Computed values

According to PBEsol on HSE06 geometries, interstitial Fe next to interstitial H in diamond cubic Si (Fd-3m) (charge 0, spin 3/2, about Cs symmetry, nucleus: Si with 4 Si at 2.36 to 2.39 Å and 1 Fe at 2.88 Å, 2.88 Å from the atom with the most spin, mean of 2 alike) (remark: the isotropic part lacks core polarization) has an isotropic part of the ²⁹Si hyperfine tensor of -9.54 MHz and an anisotropic ²⁹Si hyperfine constant b (A∥ = a + 2b) of -0.74 MHz.